Computed values

We ran r²SCAN on the (010) ZnTiO3 surface (No. 33) (d_slab = 10.2 Å) and found that its surface energy is 1.32 J/m².
We ran r²SCAN on a slab cut parallel to the (11-20) plane of NbSiC2 (~8 Å thick, outermost Nb replaced by Ta) and found that its density of states at the Fermi level is 0.249 states/eV per atom.
When ZrVSi (P4/nmm) is calculated with DFT-LDA, the density of states within about 0.4 eV of the Fermi level is 0.556 states/eV per atom.
We ran GGA-PBEsol on neutral Se on the S site (Se(S)) (site 2 of 2) in Zn6S2Se3Te (No. 156) (36-atom host supercell) and found that its calculated widest gap near the Fermi level is 0.304 eV and its calculated gap between filled and empty levels is 0.304 eV.
We ran mBJ on ScAl5N6 (No. 157) and found that its calculated band gap is 4.99 eV.
When Ag substituting for In (Ag(In)) in PtInGa (No. 216) (sublattice concentration 1/8) is calculated with GGA-PBEsol, the density of states within about 0.4 eV of the Fermi level is 0.398 states/eV per atom.
We ran GGA-PBEsol on the (001) tetragonal PdF2 surface (d_slab = 3.5 Å) (remark: doubtful) and found that its work function is 5.50 eV.
When a neutral Ge monovacancy (V(Ge)) (next to 4 Ge) in Ge3C (No. 115) (germanium-rich, 32 atoms/cell) is calculated with GGA-PBE, the formation energy is -0.78 eV.
We ran GGA-PBEsol on a neutral O monovacancy (V(O)) (site 2 of 6) in ordered Mg0.5Zn0.5O (No. 156) (36-atom host supercell, chemical potentials taken from the elemental phases) and found that its formation energy is 6.18 eV.
We ran PET-OMat-S (machine-learned potential) on a neutral Si vacancy (site 7 of 10) in SnGeSi10 (P1) (24-atom cell, from the pure elements) and found that its formation energy is 1.83 eV.
When a neutral Ta monovacancy (V(Ta)) (site 1 of 2) in Ta2Mo2AsP3 (No. 8) (24-atom host supercell, chemical potentials taken from the elemental phases) is calculated with GGA-PBEsol, the formation energy is 2.70 eV.
When a slab cut parallel to the (001) plane of Ag (~10 Å thick, outermost Ag replaced by Fe) is calculated with r²SCAN, the work function is 4.32 eV.
We ran DFT-LDA on the (001) surface of B20 NiSi (P213) (11.2 Å film) and found that its surface energy is 1.13 J/m².
We ran GGA-PBEsol on Sc2GaN3 (No. 71) and found that its lattice constant a is 3.107 Å, its lattice constant b is 4.460 Å, its lattice constant c is 9.210 Å, its density is 5.248 g/cm³, its mean distance to the nearest neighbour is 2.167 Å and its mean distance from Ga to its 6 nearest neighbours is 2.180 Å.
We ran GGA-PBEsol on an isolated sheet of BiSbTe3 and found that its electron affinity is 4.38 eV.
When a neutral native Na interstitial (Na(i)) in antifluorite Na2Te (tellurium-rich, 24 atoms/cell) is calculated with MACE-MPA-0 (machine-learned potential), the formation energy is 1.47 eV.
We ran DFT-LDA on ordered Mg2Si0.75Ge0.25 (No. 221) and found that its bulk modulus is 60 GPa.
When K12C2TeSe (P2/m) is calculated with r²SCAN, the density of states within about 0.4 eV of the Fermi level is 0.599 states/eV per atom.
When defect chalcopyrite CdIn2Se4 (I-4) is calculated with GGA-PBEsol (remark: doubtful), the static dielectric constant is 11.5.
We ran GGA-PBE on BaSrTi2O6 (No. 123) and found that its calculated band gap is 1.74 eV. Measurements on Ba0.5Sr0.5TiO3 (alloy, Pm-3m) find an optical gap of 3.05 eV (film, spin-coated at 5500 rpm on Si, annealed at 850 C, Tauc plot from reflectance).
We ran GGA-PBEsol on Al substituting for Si (Al(Si)) (site 1 of 5) in SnSi5Ge5C (No. 6) (sublattice concentration 1/10) and found that its lattice constant a is 6.689 Å, its lattice constant b is 3.795 Å, its lattice constant c is 9.587 Å, its mean distance from the doped site to its 4 nearest neighbours is 2.390 Å and its change in volume per atom is 0.411 %.
When NaLiNb4O10 (No. 12) is calculated with GGA-PBEsol, the density is 4.828 g/cm³, the mean distance to the nearest neighbour is 2.067 Å, the lattice constant a is 8.099 Å, the lattice constant b is 7.793 Å, the lattice constant c is 6.447 Å and the β of the conventional cell is 108.3 °.
When the (001) surface of rock-salt PbTe (Fm-3m) (12.9 Å film) is calculated with rev-vdW-DF2 (remark: doubtful: it includes the strain energy of another functional's geometry), the surface energy is 0.31 J/m².
We ran r²SCAN on olivine-type LiFeAsO4 (remark: not the ground state) and found that its magnetic moment is 0.57 μB per atom.